Computed values

According to DFT (PBEsol), a (11-20) slab of MgSc2Pd4Sn intermetallic (R-3m) (thickness t = 6.8 Å) has a density of states within about 0.2 eV of the Fermi level of 0.533 states/eV per atom.
At the rev-vdW-DF2 level, In2TiSe3 (indium titanium selenide) (P21/m) shows a mean distance from Ti to its 6 nearest neighbours of 2.604 Å.
According to HSEsol, neutral Se on the Te site (Se(Te)) (site 1 of 4) in Zr2Hf3Se6Te4 (P3m1) (45-atom host supercell) has a density of states within about 0.4 eV of the Fermi level of 0.147 states/eV per atom.
At the AM05 level, Rb2SnBr2Cl4 (I4/mmm) (remark: doubtful: it includes the strain energy of another functional's geometry) shows an energy of mixing from Rb2SnBr6 and Rb2SnCl6 in the Fm-3m structure of 3.110 meV/atom.